Computed values

r2SCAN+rVV10 run on amorphous SiO₂ with 4.1 OH per 100 Å² of surface, reaction O-H* + AlMe2(OiPr) → O-AlMe2* + iPrOH (AlMe2(OiPr) = isopropoxodimethylaluminium) at a full inhibitor layer of (dimethylamino)trimethylsilane (bound by SiMe3(NMe2) + H* → SiC3H9* + C2H7N; 2.8 per nm²), less one molecule per cell,, 1.45 nm² surface unit cell (remark: not checked against measurements; from a constrained structure, not a true saddle; one patch of a glass that a learned potential made; the slab has a lower form; the true top may be higher) finished: E_TS relative to the separated reactants = -0.79 eV, activation barrier relative to the adsorbed state = 0.32 eV